Cd4SSeTe2 (#6), (001) biaxial strain, ε = +1.5%
functional: PET-OMat-S (machine-learned potential)
E_strained − E_unstrained: 2.770 meV/atom
mean biaxial stress (tension positive): 0.917 GPa

C2N3Nb3Zr2 (#160), (11-20) biaxial strain, ε = +2%
functional: PET-OMat-S (machine-learned potential)
E_strained − E_unstrained: 13.13 meV/atom
mean biaxial stress (tension positive): 8.825 GPa

Hg4Se3Te (#215), (001) biaxial strain, ε = +3%
functional: PBE
E_strained − E_unstrained: 5.728 meV/atom
mean biaxial stress (tension positive): 0.961 GPa

CuGaO8W2 (#3), [100] axis strained uniaxially by -3%
functional: PBE
E_strained − E_unstrained: 5.425 meV/atom
axial stress under uniaxial loading (tensile positive): -4.952 GPa

InSb (#71), (100) biaxial strain, ε = -1%
functional: PET-OMAD-S (machine-learned potential)
E_strained − E_unstrained: 1.534 meV/atom
mean biaxial stress (tension positive): -0.932 GPa

WMo3 (R-3m), +2.4% uniaxial strain along [1-100]
functional: EAM (force field)
E_strained − E_unstrained: 9.025 meV/atom
axial stress under uniaxial loading (tensile positive): 7.550 GPa

Se (#152), (0001) biaxial strain, ε = -0.8%
functional: r2SCAN+D3(BJ)
remark: doubtful: it relaxed to a cell whose proportions differ from the given one's by over 8%
E_strained − E_unstrained: 0.374 meV/atom
mean biaxial stress (tension positive): -0.171 GPa

PdPtTe2 (#47), [001] axis strained uniaxially by +3%
functional: PET-OMat-S (machine-learned potential)
E_strained − E_unstrained: 4.687 meV/atom
axial stress under uniaxial loading (tensile positive): 1.838 GPa

YAlO3 (R-3c), +1.5% uniaxial strain along [0001], other dimensions held
functional: PET-OMat-S (machine-learned potential)
E_strained − E_unstrained: 2.504 meV/atom
axial stress under uniaxial loading (tensile positive): 5.038 GPa

AgGa2Hf (#123), (001) biaxial strain, ε = -3%
functional: PBE
remark: doubtful
E_strained − E_unstrained: 19.24 meV/atom

YInN2 (P4/nmm), +1.5% biaxial strain in the (001) plane
functional: MACE-MPA-0+D3(BJ) (machine-learned potential)
E_strained − E_unstrained: 5.528 meV/atom
mean biaxial stress (tension positive): 4.193 GPa

B2BaO6Zr (#148), (0001) biaxial strain, ε = -1%
functional: PET-MAD-S 1.6 (machine-learned potential)
E_strained − E_unstrained: 1.486 meV/atom
mean biaxial stress (tension positive): -1.785 GPa

HfS3SeZr (#156), (0001) biaxial strain, ε = +2.4%
functional: PBE+D3(BJ)
E_strained − E_unstrained: 11.82 meV/atom
mean biaxial stress (tension positive): 3.474 GPa

BiSb3SeTe5 (R3m), +3% uniaxial strain along [1-100], other dimensions held
functional: PET-MAD-S 1.6+D3(BJ) (machine-learned potential)
E_strained − E_unstrained: 5.541 meV/atom
axial stress under uniaxial loading (tensile positive): 1.766 GPa

HgSSeZn (#160), (0001) biaxial strain, ε = +2%
functional: PBEsol
E_strained − E_unstrained: 5.772 meV/atom
mean biaxial stress (tension positive): 1.916 GPa

Al4CuRh (#97), [110] axis strained uniaxially by +1%
functional: MACE-MPA-0 (machine-learned potential)
E_strained − E_unstrained: 0.819 meV/atom
axial stress under uniaxial loading (tensile positive): 1.726 GPa